First-principles data

[DFT (r2SCAN)] Sc8CS3 (space group R-3m): average Sc Bader charge = 1.13 e, average C Bader charge = -3.56 e, average S Bader charge = -1.83 e
[DFT (r2SCAN)] Ba8PtIn2 intermetallic (space group C2/m): calculated bandgap energy = 0.00 eV
[r²SCAN+rVV10] RbScGeS3 (space group P21/m): m_e* = 0.56 m0
[r²SCAN shifted to the HSE06 gap] FrSr2Ta3O10 (francium strontium tantalum oxide) (space group P4/mmm): n_⊥c (λ = 589 nm) = 1.99, refractive index along the c axis at 589 nm = 2.04
[DFT (r2SCAN)] Ba3Sr3Ag4 intermetallic (space group Amm2): stiffness coefficient c44 = 8.9 GPa, stiffness coefficient c55 = 14.0 GPa, stiffness coefficient c66 = 14.2 GPa
[DFT (r2SCAN)] Na3Sc(BO3)2 (space group P21/c): mean Bader atomic volume of sodium = 8.3 Å³, mean Bader atomic volume of scandium = 8.2 Å³, mean Bader atomic volume of boron = 1.6 Å³, mean Bader atomic volume of oxygen = 15.9 Å³
[r²SCAN + spin-orbit coupling] KCaYBr6 (potassium calcium yttrium bromide) (space group P-31c): valence-band spin-splitting energy = 0.00 meV, VB spin-splitting coefficient α = 0.00 eV Å, spin-orbit-induced spin splitting in the conduction band = 0.00 meV, spin-splitting strength α in the conduction band = 0.00 eV Å
[r²SCAN+rVV10] Rb2NaUSe4 (rubidium sodium uranium selenide) (space group P2/m): electric field gradient V_zz at Na = 0.31 ×10²¹ V/m², η_Q(Na) = 0.80, magnitude of e²qQ/h at the Na site = 0.770 MHz, position of the highest-frequency peak in the sodium NQR spectrum = 0.424 MHz
[r²SCAN+U] RbBaUO4 (rubidium barium uranium oxide) (space group I4mm): magnitude of e²qQ/h at the Ba site = 54.0 MHz, position of the highest-frequency peak in the barium NQR spectrum = 27.0 MHz
[DFT (r2SCAN)] FeRu2Ir intermetallic (space group Pnma): per-atom electron population of the occupied Fe(3d) states = 6.6, centroid of the occupied Fe 3d PDOS (E_F = 0) = -3.19 eV, per-atom electron population of the occupied Ru(4d) states = 7.2, centroid of the occupied Ru 4d PDOS (E_F = 0) = -3.25 eV, per-atom electron population of the occupied Ir(5d) states = 7.8, centroid of the occupied Ir 5d PDOS (E_F = 0) = -4.07 eV
[DFT (r2SCAN)] HfZrTiNiPd3As4 (space group Pm): per-atom electron population of the occupied Ni(3d) states = 8.9, centroid of the occupied Ni 3d PDOS (E_F = 0) = -2.09 eV, per-atom electron population of the occupied Pd(4d) states = 9.2, centroid of the occupied Pd 4d PDOS (E_F = 0) = -3.81 eV, per-atom electron population of the occupied As(4s) states = 1.6, centroid of the occupied As 4s PDOS (E_F = 0) = -12.09 eV
[DFT (r2SCAN)] Sr2CaSn9 intermetallic (space group P4/mmm): formation energy = -0.36 eV atom⁻¹